{"compound": "Ru2TiSn", "space_group": "P4/mmm", "method": "r2SCAN", "density of electronic states at εF [per eV per atom]": 0.022}